Relaxed structures from a DFT study of these cases:
- a Ga dangling bond (backed by three N) with added CH3 near the interface of Si3N4 on the polar faces of GaN
- a Ga dangling bond (backed by three N) near the interface of Si3N4 on the polar faces of GaN

They can include metastable forms and reference structures, such as a clean host or a free molecule. Learned potentials proposed many of the starting structures, and made any amorphous part.

A periodic cell (CGa75H23N146Si50, charge +1, net moment 1 μB), relaxed in r2SCAN:
295
Lattice="11.4786 0 0 -0.4415 11.4701 0 -0.2932 -0.2245 23.9293" pbc="T T T"
H 7.229 10.308 0.021
N 10.165 1.236 0.447
N 0.037 6.634 0.546
N 9.188 4.408 0.691
N 6.997 1.972 0.789
N 3.845 2.72 0.845
N 0.765 3.572 0.842
N 6.139 4.989 0.77
N 2.174 8.862 0.818
N 10.542 9.639 0.771
N 4.307 11.098 0.786
N 1.689 0.443 0.861
N 3.06 5.781 0.888
N 8.307 7.359 0.923
N 5.269 8.084 0.884
N 7.419 10.409 1.007
Ga 8.739 2.505 1.254
Ga 10.134 7.845 1.344
Ga 9.233 10.974 1.309
Ga 6.537 0.281 1.448
Ga 0.396 1.691 1.364
Ga 5.701 3.177 1.41
Ga 10.952 4.882 1.423
Ga 4.769 6.272 1.413
Ga 1.778 7.043 1.365
Ga 0.842 10.179 1.374
Ga 3.387 0.908 1.459
Ga 2.583 4.078 1.469
Ga 7.854 5.567 1.464
Ga 3.923 9.342 1.486
Ga 7.003 8.619 1.554
N 0.358 1.745 3.332
N 8.8 2.51 3.264
N 10.97 4.837 3.338
N 1.696 7.091 3.341
N 10.109 7.849 3.303
N 0.818 10.126 3.345
N 9.223 10.94 3.285
N 6.538 0.201 3.396
N 3.477 0.951 3.402
N 5.659 3.265 3.365
N 2.574 4.009 3.404
N 7.88 5.554 3.38
N 4.816 6.32 3.375
N 3.915 9.365 3.402
N 7.006 8.614 3.455
Ga 1.684 0.452 3.979
Ga 10.09 1.237 3.982
Ga 7.018 2 3.953
Ga 3.907 2.739 4.022
Ga 0.804 3.516 3.99
Ga 9.214 4.271 3.981
Ga 6.107 5.034 4.015
Ga 3.028 5.813 3.981
Ga -0.05 6.606 4.012
Ga 8.355 7.339 4.014
Ga 2.127 8.864 4.006
Ga 10.531 9.649 3.962
Ga 7.461 10.428 3.997
Ga 4.35 11.158 4.046
Ga 5.235 8.086 4.051
N 1.688 0.457 5.947
N 10.091 1.224 5.941
N 7.014 1.991 5.919
N 0.811 3.516 5.939
N 9.218 4.277 5.93
N 3.027 5.81 5.939
N 2.134 8.871 5.949
N 10.526 9.646 5.918
N 7.459 10.412 5.946
N 3.906 2.747 5.969
N 6.119 5.038 5.954
N -0.062 6.585 5.957
N 8.346 7.346 5.953
N 5.233 8.093 5.982
N 4.349 11.157 5.987
Ga 6.57 0.211 6.579
Ga 3.451 0.965 6.598
Ga 0.375 1.737 6.596
Ga 8.767 2.495 6.578
Ga 5.683 3.248 6.575
Ga 2.577 4.029 6.583
Ga 10.982 4.792 6.585
Ga 7.888 5.556 6.56
Ga 4.788 6.3 6.595
Ga 1.716 7.086 6.588
Ga 10.105 7.878 6.593
Ga 7.008 8.627 6.571
Ga 3.897 9.365 6.591
Ga 0.808 10.141 6.589
Ga 9.219 10.911 6.598
N 6.565 0.199 8.536
N 8.762 2.5 8.53
N 5.683 3.242 8.523
N 2.576 4.026 8.538
N 10.996 4.792 8.539
N 7.884 5.567 8.498
N 4.791 6.285 8.545
N 1.722 7.085 8.531
N 10.11 7.9 8.543
N 7 8.629 8.517
N 3.894 9.344 8.528
N 0.812 10.125 8.549
N 3.452 0.965 8.554
N 0.378 1.739 8.56
N 9.218 10.908 8.56
Ga 9.209 4.301 9.124
Ga -0.051 6.601 9.133
Ga 8.337 7.354 9.117
Ga 5.239 8.08 9.132
Ga 4.342 11.128 9.12
Ga 1.681 0.429 9.192
Ga 10.086 1.229 9.179
Ga 7 1.979 9.175
Ga 3.909 2.767 9.162
Ga 0.837 3.513 9.224
Ga 6.135 5.019 9.151
Ga 3.017 5.799 9.195
Ga 2.135 8.859 9.203
Ga 7.447 10.4 9.183
Ga 10.546 9.674 9.266
N 8.347 7.376 11.034
N 4.317 11.069 11.049
N 1.664 0.397 11.134
N 10.061 1.243 11.123
N 3.917 2.782 11.11
N 9.206 4.34 11.052
N 6.15 4.988 11.11
N -0.053 6.634 11.056
N 5.252 8.042 11.073
N 7.001 1.963 11.151
N 0.841 3.521 11.234
N 3.011 5.799 11.153
N 2.147 8.833 11.171
N 7.428 10.399 11.159
N 10.548 9.732 11.303
Ga 3.464 0.938 11.616
Ga 10.971 4.864 11.646
Ga 6.475 0.165 11.72
Ga 8.783 2.564 11.696
Ga 7.881 5.624 11.714
Ga 4.806 6.252 11.703
Ga 10.094 7.892 11.729
Ga 7.004 8.589 11.697
Ga 3.936 9.281 11.723
Ga 0.36 1.692 11.806
Ga 5.68 3.218 11.751
Ga 1.678 7.052 11.813
Ga 2.623 4.039 11.902
Ga 9.132 10.997 11.851
Ga 0.916 10.107 11.969
H 0.25 1.486 13.356
C 3.358 1.054 13.518
N 6.129 0.06 13.573
N 8.973 2.944 13.555
N 10.801 5.204 13.581
N 8.085 5.772 13.637
N 5.014 6.117 13.61
N 10.002 7.819 13.63
N 6.991 8.291 13.594
N 1.419 7.107 13.745
N 4.057 8.695 13.739
H 2.344 1.328 13.773
N 3.009 4.237 13.827
N 9.053 -0.011 13.936
H 3.942 1.898 13.868
N 5.65 3.166 13.913
H 3.592 0.104 13.965
H -0.007 4.538 13.996
N 1.52 9.794 13.983
H 6.624 3.445 14.088
Si 9.164 4.573 14.081
H 4.27 9.627 14.125
Si 8.406 7.42 14.153
Si 5.5 7.631 14.197
Si -0.213 6.837 14.267
Si 4.616 4.664 14.383
H 0.468 2.663 14.458
Si 2.381 8.337 14.488
H 9.346 10.953 14.484
Si 6.992 11.168 14.63
Si 5.717 1.372 14.655
Si 8.89 1.706 14.717
N 0.569 3.414 15.146
N 7.332 1.368 15.336
Si 2.174 3.942 15.296
Si 0.866 10.572 15.294
N 1.515 0.777 15.617
N 9.223 4.33 15.749
N 10.649 10.639 15.726
N 10.131 1.841 15.929
N 3.336 2.773 15.931
N 5.702 7.656 15.909
N 8.476 7.855 15.863
N 6.606 10.177 15.943
N 4.723 0.513 15.981
N -0.38 6.793 16.022
N 4.732 4.84 16.115
Si 10.634 3.468 16.18
N 2.82 8.043 16.176
Si -0.107 0.79 16.347
Si 3.045 1.171 16.326
H 9.055 5.117 16.362
N 1.964 5.279 16.41
Si 7.051 8.587 16.454
Si 9.808 7.58 16.91
Si 4.389 7.939 16.907
N 1.274 9.987 16.923
Si 4.574 3.367 17.03
Si 5.306 10.873 16.96
H 6.467 2.098 17.116
Si 3.456 5.414 17.221
Si 0.503 5.765 17.168
Si -0.368 10.18 17.341
N 4.256 9.588 17.536
N -0.384 4.209 17.623
Si 2.518 9.159 17.624
N 5.727 2.386 17.761
H 6.822 6.037 17.845
N 2.614 1.352 17.969
N 10.29 8.903 17.97
N -0.129 0.301 18.057
N 9.408 6.424 18.098
N 4.078 6.711 18.115
N 6.883 0.125 18.204
N 3.501 4.015 18.219
N 7.091 8.765 18.167
H 1.979 0.65 18.326
N 0.614 6.751 18.603
H 8.764 2.129 18.659
Si 7.937 5.982 18.804
Si 7.389 10.353 18.906
Si 2.681 2.737 18.969
N 9.659 2.198 19.137
Si 10.075 3.879 19.064
Si 5.939 1.27 19.188
N 8.367 4.417 19.345
Si 10.574 6.508 19.386
N 2.123 8.845 19.357
Si 10.367 0.676 19.459
N 8.988 10.662 19.539
Si 6.511 8.118 19.735
Si 10.116 9.286 19.675
Si 4.288 6.278 19.843
N 4.991 -0.064 19.966
N 1.304 3.024 19.983
Si 1.615 7.266 19.96
N 3.826 2.306 20.141
N 10.941 4.973 20.087
N 5.437 4.897 20.172
N 2.576 5.856 20.282
N 7.508 6.852 20.257
N 9.909 7.759 20.34
N 4.904 7.919 20.292
N 6.647 9.746 20.335
N 6.416 2.47 20.4
N 2.152 0.318 20.521
Si 7.132 4.034 20.452
Si 1.134 4.653 20.627
N -0.016 9.88 20.622
Si 1.729 10.062 20.6
Si 3.785 0.74 20.807
Si 4.911 3.368 20.779
Si 4.792 9.732 20.822
Si 1.137 1.591 21.072
H -0.376 10.692 21.139
N 10.998 0.929 21.161
Si 8.7 7.363 21.486
H 0.182 8.232 21.539
N 0.718 7.364 21.577
N 3.149 9.879 21.691
Si 7.272 10.091 21.932
N 8.37 0.284 22.157
N 7.372 4.308 22.186
N 0.787 4.829 22.336
N 8.214 8.74 22.332
N 4.523 3.646 22.43
N 9.556 6.02 22.372
N 5.54 10.147 22.419
H 7.569 0.821 22.514
N 4.088 0.943 22.482
Si 9.807 1.259 22.516
N 10.128 3.035 22.526
N 1.682 2.296 22.553
H 5.502 6.125 22.568
Si -0.156 6.237 22.659
Si 8.977 4.396 22.848
Si 5.797 4.73 22.954
Si 4.062 10.832 22.969
Si 3.438 2.408 23.055
Si 0.383 3.351 23.051
H 1.94 8.631 23.725
H 10.169 9.393 23.679
H 7.957 7.288 23.842
H 5.017 7.915 23.793

A periodic cell (CGa75H23N146Si50, charge +2), relaxed in r2SCAN:
295
Lattice="11.4786 0 0 -0.4415 11.4701 0 -0.2932 -0.2245 23.9293" pbc="T T T"
H 7.218 10.305 0.02
N 10.158 1.233 0.445
N 0.029 6.632 0.542
N 9.181 4.404 0.688
N 6.989 1.969 0.79
N 3.839 2.719 0.842
N 0.757 3.57 0.84
N 6.13 4.986 0.764
N 2.167 8.861 0.815
N 10.535 9.638 0.767
N 4.299 11.096 0.785
N 1.682 0.446 0.881
N 3.051 5.778 0.896
N 8.299 7.356 0.919
N 5.261 8.082 0.88
N 7.411 10.406 1.005
Ga 8.733 2.503 1.256
Ga 10.124 7.844 1.343
Ga 9.225 10.97 1.309
Ga 0.379 1.696 1.37
Ga 5.695 3.178 1.411
Ga 10.943 4.88 1.423
Ga 4.767 6.271 1.41
Ga 1.765 7.045 1.367
Ga 0.832 10.17 1.373
Ga 6.531 0.277 1.45
Ga 3.39 0.909 1.463
Ga 2.573 4.07 1.47
Ga 7.847 5.565 1.461
Ga 3.917 9.339 1.486
Ga 6.996 8.616 1.553
N 0.351 1.743 3.332
N 8.793 2.507 3.261
N 10.963 4.836 3.336
N 1.689 7.089 3.339
N 10.102 7.847 3.299
N 0.812 10.126 3.341
N 9.216 10.938 3.282
N 6.531 0.2 3.396
N 3.469 0.95 3.402
N 5.653 3.263 3.363
N 2.567 4.008 3.402
N 7.872 5.552 3.376
N 4.807 6.318 3.371
N 3.908 9.364 3.4
N 6.999 8.612 3.454
Ga 1.676 0.451 3.983
Ga 10.081 1.234 3.982
Ga 7.011 1.998 3.955
Ga 3.902 2.738 4.022
Ga 0.795 3.516 3.991
Ga 9.206 4.27 3.98
Ga 6.101 5.033 4.014
Ga 3.021 5.812 3.983
Ga -0.059 6.605 4.011
Ga 8.348 7.337 4.012
Ga 5.228 8.085 4.05
Ga 2.122 8.863 4.006
Ga 10.522 9.647 3.961
Ga 7.454 10.426 3.997
Ga 4.345 11.155 4.047
N 1.681 0.455 5.947
N 10.084 1.222 5.939
N 7.006 1.989 5.919
N 0.804 3.514 5.939
N 9.211 4.276 5.927
N 3.019 5.808 5.939
N 2.127 8.87 5.948
N 10.52 9.645 5.915
N 7.452 10.411 5.945
N 3.899 2.746 5.968
N 6.111 5.037 5.951
N -0.068 6.583 5.954
N 8.339 7.344 5.95
N 5.225 8.091 5.98
N 4.342 11.157 5.987
Ga 6.564 0.209 6.578
Ga 3.444 0.963 6.598
Ga 0.368 1.736 6.595
Ga 8.76 2.494 6.576
Ga 5.677 3.247 6.574
Ga 2.57 4.027 6.582
Ga 10.974 4.791 6.583
Ga 7.882 5.554 6.557
Ga 4.781 6.299 6.594
Ga 1.708 7.084 6.586
Ga 10.098 7.877 6.591
Ga 7.002 8.625 6.569
Ga 3.89 9.364 6.59
Ga 0.8 10.14 6.588
Ga 9.211 10.909 6.596
N 6.556 0.197 8.537
N 8.755 2.499 8.528
N 5.675 3.241 8.524
N 2.57 4.024 8.539
N 10.989 4.791 8.537
N 7.877 5.565 8.496
N 4.785 6.285 8.543
N 1.715 7.084 8.529
N 10.103 7.898 8.54
N 6.993 8.627 8.515
N 3.887 9.345 8.529
N 0.805 10.125 8.549
N 3.445 0.964 8.556
N 0.372 1.738 8.56
N 9.21 10.907 8.558
Ga 9.202 4.3 9.12
Ga 6.129 5.019 9.147
Ga -0.058 6.6 9.13
Ga 8.33 7.353 9.113
Ga 5.233 8.078 9.128
Ga 4.335 11.128 9.119
Ga 1.672 0.429 9.188
Ga 10.078 1.227 9.176
Ga 6.994 1.978 9.171
Ga 3.903 2.765 9.158
Ga 0.83 3.513 9.222
Ga 3.01 5.799 9.191
Ga 2.128 8.857 9.2
Ga 7.441 10.398 9.179
Ga 10.538 9.672 9.261
N 9.199 4.339 11.049
N 8.341 7.375 11.032
N 1.656 0.396 11.138
N 10.054 1.242 11.12
N 6.995 1.962 11.148
N 3.909 2.779 11.116
N 6.143 4.988 11.108
N -0.06 6.633 11.053
N 5.245 8.042 11.071
N 4.306 11.071 11.056
N 0.835 3.521 11.233
N 3.006 5.798 11.15
N 2.14 8.831 11.169
N 7.42 10.399 11.156
N 10.54 9.73 11.3
Ga 3.452 0.937 11.601
Ga 10.963 4.864 11.641
Ga 6.471 0.165 11.716
Ga 8.777 2.564 11.693
Ga 5.677 3.219 11.742
Ga 7.876 5.623 11.709
Ga 4.8 6.252 11.698
Ga 10.086 7.89 11.724
Ga 6.999 8.589 11.694
Ga 3.928 9.277 11.718
Ga 0.348 1.695 11.804
Ga 1.671 7.049 11.806
Ga 9.126 10.996 11.844
Ga 2.614 4.042 11.899
Ga 0.905 10.101 11.961
H 0.242 1.489 13.355
C 3.334 1.067 13.526
N 6.123 0.067 13.572
N 8.966 2.943 13.552
N 10.795 5.202 13.579
N 8.078 5.772 13.635
N 5.013 6.115 13.607
N 9.997 7.816 13.628
N 6.986 8.294 13.594
N 1.414 7.104 13.742
N 4.053 8.691 13.738
H 2.307 1.311 13.753
H 3.913 1.921 13.846
N 3.006 4.241 13.824
N 9.048 -0.012 13.932
H 3.603 0.109 13.938
N 5.646 3.164 13.914
H -0.014 4.536 13.99
N 1.517 9.791 13.98
H 6.621 3.447 14.082
Si 9.158 4.571 14.078
Si 8.401 7.419 14.15
H 4.265 9.624 14.123
Si 5.497 7.63 14.194
Si -0.22 6.833 14.264
Si 4.612 4.664 14.38
H 0.461 2.665 14.453
Si 2.377 8.334 14.48
H 9.34 10.949 14.477
Si 6.99 11.165 14.625
Si 5.732 1.385 14.651
Si 8.891 1.704 14.712
N 0.564 3.413 15.144
N 7.335 1.367 15.341
Si 2.166 3.946 15.288
Si 0.858 10.561 15.29
N 1.513 0.767 15.614
N 9.219 4.329 15.748
N 10.642 10.636 15.723
N 10.128 1.84 15.927
N 3.328 2.771 15.921
N 5.698 7.652 15.907
N 8.471 7.852 15.862
N 6.601 10.174 15.939
N 4.726 0.524 15.973
N -0.383 6.792 16.02
N 4.728 4.837 16.114
Si 10.629 3.466 16.178
N 2.816 8.039 16.174
Si -0.115 0.786 16.344
Si 3.037 1.171 16.316
H 9.049 5.116 16.36
N 1.961 5.28 16.408
Si 7.047 8.583 16.451
Si 9.803 7.577 16.907
Si 4.386 7.932 16.905
N 1.265 9.98 16.919
Si 4.562 3.364 17.022
Si 5.309 10.874 16.953
H 6.462 2.093 17.121
Si 3.451 5.412 17.22
Si 0.497 5.762 17.165
Si -0.377 10.176 17.338
N 4.242 9.591 17.517
N 11.092 4.206 17.623
Si 2.507 9.154 17.624
N 5.7 2.359 17.752
H 6.819 6.032 17.841
N 2.603 1.348 17.959
N 10.283 8.898 17.969
N -0.133 0.296 18.054
N 9.406 6.421 18.099
N 4.072 6.709 18.114
N 6.873 0.119 18.204
N 3.492 4.011 18.214
N 7.082 8.763 18.164
H 1.954 0.651 18.306
N 0.609 6.747 18.603
H 8.759 2.125 18.66
Si 7.934 5.976 18.8
Si 7.383 10.349 18.907
Si 2.676 2.73 18.965
N 9.656 2.194 19.136
Si 10.072 3.874 19.062
Si 5.922 1.257 19.192
N 8.366 4.412 19.343
Si 10.571 6.505 19.386
N 2.12 8.841 19.354
Si 10.362 0.672 19.458
N 8.982 10.659 19.536
Si 6.508 8.116 19.732
Si 10.109 9.285 19.672
Si 4.285 6.273 19.841
N 4.984 -0.08 19.968
N 1.308 3.019 19.988
Si 1.612 7.261 19.957
N 3.836 2.291 20.121
N 10.944 4.969 20.085
N 5.434 4.891 20.161
N 2.573 5.851 20.281
N 7.507 6.849 20.254
N 9.901 7.756 20.34
N 4.9 7.914 20.289
N 6.643 9.741 20.335
N 6.415 2.464 20.388
Si 7.132 4.027 20.448
N 2.146 0.312 20.514
Si 1.138 4.648 20.628
N -0.021 9.873 20.621
Si 1.724 10.056 20.598
Si 3.779 0.731 20.805
Si 4.907 3.364 20.77
Si 4.787 9.722 20.826
Si 1.13 1.582 21.072
H -0.383 10.682 21.142
N 10.992 0.921 21.159
Si 8.694 7.357 21.49
H 0.178 8.231 21.538
N 0.706 7.357 21.568
N 3.14 9.871 21.692
Si 7.266 10.087 21.933
N 8.363 0.28 22.156
N 7.365 4.301 22.181
N 0.784 4.823 22.335
N 8.208 8.735 22.332
N 4.514 3.64 22.42
N 9.551 6.012 22.367
N 5.533 10.14 22.419
H 7.562 0.815 22.516
N 4.082 0.937 22.478
Si 9.8 1.253 22.516
N 10.123 3.03 22.521
N 1.674 2.285 22.556
H 5.493 6.119 22.558
Si -0.162 6.231 22.659
Si 8.97 4.388 22.847
Si 5.79 4.725 22.949
Si 4.056 10.826 22.97
Si 3.434 2.403 23.054
Si 0.374 3.344 23.05
H 1.936 8.629 23.722
H 10.161 9.391 23.675
H 7.947 7.287 23.839
H 5.01 7.914 23.79

A periodic cell (CGa75H23N146Si50), relaxed in r2SCAN:
295
Lattice="11.4786 0 0 -0.4415 11.4701 0 -0.2932 -0.2245 23.9293" pbc="T T T"
H 7.224 10.302 0.022
N 10.157 1.231 0.448
N 0.029 6.628 0.549
N 9.182 4.402 0.693
N 1.683 0.431 0.835
N 6.991 1.965 0.794
N 3.837 2.713 0.847
N 0.759 3.566 0.843
N 6.132 4.982 0.772
N 2.165 8.854 0.823
N 10.535 9.633 0.775
N 4.301 11.09 0.788
N 3.056 5.775 0.857
N 8.301 7.353 0.926
N 5.262 8.077 0.887
N 7.412 10.402 1.009
Ga 8.735 2.499 1.253
Ga 10.131 7.838 1.345
Ga 9.228 10.969 1.309
Ga 6.527 0.274 1.447
Ga 0.401 1.677 1.358
Ga 5.691 3.171 1.407
Ga 10.947 4.875 1.422
Ga 4.749 6.261 1.411
Ga 1.783 7.027 1.36
Ga 0.838 10.18 1.375
Ga 3.369 0.9 1.453
Ga 2.581 4.087 1.464
Ga 7.845 5.56 1.464
Ga 3.915 9.334 1.486
Ga 6.995 8.612 1.553
N 0.351 1.739 3.332
N 8.793 2.504 3.265
N 10.963 4.832 3.339
N 1.688 7.085 3.342
N 10.102 7.843 3.305
N 0.81 10.119 3.349
N 9.216 10.934 3.286
N 6.531 0.195 3.397
N 3.47 0.945 3.401
N 5.652 3.259 3.365
N 2.567 4.002 3.403
N 7.873 5.548 3.381
N 4.812 6.314 3.378
N 3.908 9.359 3.403
N 7 8.608 3.456
Ga 1.677 0.446 3.976
Ga 10.085 1.233 3.981
Ga 7.011 1.995 3.951
Ga 3.898 2.733 4.018
Ga 0.799 3.509 3.987
Ga 9.208 4.265 3.981
Ga 6.099 5.029 4.014
Ga 3.022 5.806 3.976
Ga -0.055 6.601 4.012
Ga 8.348 7.333 4.014
Ga 2.118 8.856 4.006
Ga 10.525 9.643 3.963
Ga 7.454 10.423 3.997
Ga 4.341 11.153 4.045
Ga 5.228 8.079 4.05
N 1.681 0.451 5.946
N 10.083 1.218 5.941
N 7.007 1.985 5.917
N 0.803 3.511 5.938
N 9.211 4.272 5.931
N 3.02 5.805 5.938
N 2.127 8.865 5.949
N 10.518 9.64 5.92
N 7.453 10.407 5.947
N 3.9 2.742 5.967
N 6.113 5.032 5.954
N -0.07 6.58 5.958
N 8.339 7.34 5.954
N 5.227 8.088 5.982
N 4.343 11.152 5.986
Ga 6.563 0.206 6.579
Ga 3.444 0.961 6.597
Ga 0.369 1.733 6.596
Ga 8.759 2.49 6.579
Ga 5.675 3.242 6.575
Ga 2.57 4.024 6.581
Ga 10.975 4.786 6.586
Ga 7.88 5.55 6.562
Ga 4.781 6.294 6.595
Ga 1.709 7.08 6.587
Ga 10.098 7.873 6.596
Ga 7.001 8.621 6.573
Ga 3.89 9.36 6.591
Ga 0.801 10.136 6.589
Ga 9.211 10.906 6.6
N 6.559 0.194 8.534
N 8.754 2.496 8.531
N 5.676 3.237 8.521
N 2.568 4.022 8.535
N 10.988 4.787 8.539
N 7.877 5.562 8.499
N 4.785 6.28 8.542
N 1.714 7.081 8.53
N 10.102 7.896 8.545
N 6.993 8.624 8.518
N 3.886 9.338 8.526
N 0.804 10.12 8.547
N 3.445 0.96 8.55
N 0.37 1.735 8.558
N 9.21 10.903 8.562
Ga 9.202 4.297 9.127
Ga -0.057 6.596 9.136
Ga 8.33 7.35 9.12
Ga 5.231 8.074 9.134
Ga 4.335 11.123 9.12
Ga 1.674 0.424 9.193
Ga 10.079 1.224 9.182
Ga 6.991 1.975 9.18
Ga 3.901 2.763 9.165
Ga 0.832 3.509 9.227
Ga 6.127 5.013 9.155
Ga 3.009 5.795 9.197
Ga 2.128 8.854 9.206
Ga 7.439 10.396 9.187
Ga 10.54 9.67 9.271
N 8.34 7.371 11.036
N 4.313 11.061 11.041
N 1.656 0.392 11.127
N 10.053 1.238 11.123
N 3.908 2.78 11.105
N 9.199 4.335 11.053
N 6.142 4.982 11.11
N 3.003 5.797 11.146
N -0.06 6.629 11.056
N 5.244 8.037 11.072
N 6.993 1.959 11.152
N 0.833 3.517 11.23
N 2.14 8.83 11.171
N 7.42 10.396 11.161
N 10.541 9.729 11.306
Ga 3.46 0.934 11.619
Ga 10.966 4.858 11.65
Ga 6.464 0.161 11.725
Ga 8.774 2.559 11.7
Ga 7.871 5.618 11.717
Ga 4.796 6.246 11.708
Ga 10.087 7.887 11.732
Ga 6.996 8.584 11.701
Ga 3.93 9.278 11.726
Ga 0.357 1.686 11.806
Ga 5.666 3.212 11.766
Ga 1.674 7.047 11.817
Ga 2.615 4.039 11.918
Ga 9.123 10.995 11.858
Ga 0.913 10.106 11.976
H 0.242 1.472 13.353
C 3.365 1.031 13.508
N 6.112 0.054 13.575
N 8.968 2.94 13.555
N 10.801 5.197 13.584
N 8.084 5.767 13.637
N 5.011 6.113 13.608
N 9.996 7.814 13.632
N 6.984 8.284 13.595
N 1.407 7.115 13.742
N 4.051 8.693 13.739
H 2.354 1.307 13.779
N 2.983 4.245 13.81
N 9.037 -0.012 13.94
H 3.925 1.884 13.881
N 5.635 3.165 13.899
H 3.591 0.093 13.979
H -0.005 4.532 14.002
N 1.513 9.798 13.985
H 6.604 3.445 14.091
Si 9.162 4.568 14.081
H 4.264 9.625 14.126
Si 8.399 7.414 14.154
Si 5.492 7.621 14.198
Si -0.216 6.834 14.268
Si 4.579 4.66 14.375
H 0.46 2.645 14.463
Si 2.371 8.338 14.488
H 9.33 10.953 14.49
Si 6.973 11.172 14.635
Si 5.676 1.367 14.659
Si 8.871 1.706 14.723
N 0.567 3.398 15.147
N 7.309 1.371 15.332
Si 2.189 3.906 15.283
Si 0.861 10.576 15.296
N 1.502 0.778 15.621
N 9.222 4.323 15.748
N 10.642 10.633 15.726
N 10.116 1.834 15.933
N 3.357 2.743 15.915
N 5.694 7.653 15.909
N 8.468 7.85 15.864
N 6.598 10.174 15.945
N 4.706 0.487 15.992
N -0.386 6.787 16.022
N 4.71 4.835 16.109
Si 10.632 3.458 16.178
N 2.811 8.042 16.174
Si -0.115 0.786 16.348
Si 3.03 1.174 16.346
H 9.054 5.109 16.363
N 1.955 5.257 16.405
Si 7.042 8.584 16.453
Si 9.802 7.574 16.909
Si 4.378 7.927 16.908
N 1.268 9.985 16.926
Si 4.545 3.351 17.022
Si 5.289 10.863 16.961
H 6.447 2.093 17.112
Si 3.444 5.397 17.219
Si 0.502 5.751 17.163
Si -0.375 10.176 17.34
N 4.251 9.572 17.549
N 11.082 4.201 17.624
Si 2.512 9.153 17.624
N 5.716 2.388 17.765
H 6.811 6.034 17.846
N 2.601 1.344 17.986
N 10.284 8.897 17.97
N -0.146 0.294 18.057
N 9.398 6.419 18.097
N 4.062 6.701 18.114
N 6.874 0.119 18.205
N 3.496 4.015 18.233
N 7.085 8.76 18.167
H 2.034 0.615 18.391
N 0.607 6.742 18.602
H 8.754 2.123 18.658
Si 7.927 5.977 18.804
Si 7.379 10.348 18.906
Si 2.672 2.739 18.968
N 9.646 2.192 19.142
Si 10.065 3.873 19.063
Si 5.929 1.271 19.18
N 8.356 4.412 19.346
Si 10.566 6.501 19.382
N 2.111 8.84 19.36
Si 10.357 0.67 19.459
N 8.978 10.655 19.543
Si 6.5 8.112 19.732
Si 10.107 9.28 19.675
Si 4.276 6.268 19.839
N 4.98 -0.066 19.967
N 1.289 3.02 19.983
Si 1.605 7.26 19.961
N 10.927 4.968 20.086
N 3.805 2.306 20.157
N 5.432 4.895 20.184
N 2.565 5.853 20.289
N 7.499 6.848 20.256
N 9.901 7.752 20.337
N 4.894 7.912 20.291
N 6.636 9.74 20.334
N 6.403 2.465 20.402
N 2.142 0.309 20.534
Si 7.118 4.031 20.452
Si 1.121 4.647 20.628
N -0.027 9.875 20.625
Si 1.72 10.055 20.606
Si 3.776 0.739 20.811
Si 4.9 3.365 20.78
Si 4.782 9.728 20.82
Si 1.13 1.589 21.074
H -0.386 10.689 21.14
N 10.989 0.924 21.162
Si 8.692 7.358 21.484
H 0.168 8.227 21.54
N 0.707 7.361 21.58
N 3.141 9.869 21.694
Si 7.262 10.085 21.93
N 8.362 0.278 22.158
N 7.365 4.301 22.187
N 0.771 4.825 22.334
N 8.206 8.735 22.331
N 4.519 3.639 22.435
N 9.546 6.017 22.375
N 5.532 10.142 22.419
H 7.56 0.815 22.512
N 4.081 0.936 22.487
Si 9.8 1.254 22.516
N 10.119 3.029 22.529
N 1.676 2.298 22.552
H 5.5 6.123 22.574
Si -0.165 6.232 22.66
Si 8.969 4.39 22.848
Si 5.789 4.725 22.954
Si 4.053 10.825 22.97
Si 3.429 2.404 23.056
Si 0.378 3.348 23.053
H 1.932 8.625 23.73
H 10.166 9.389 23.683
H 7.953 7.281 23.844
H 5.008 7.906 23.797
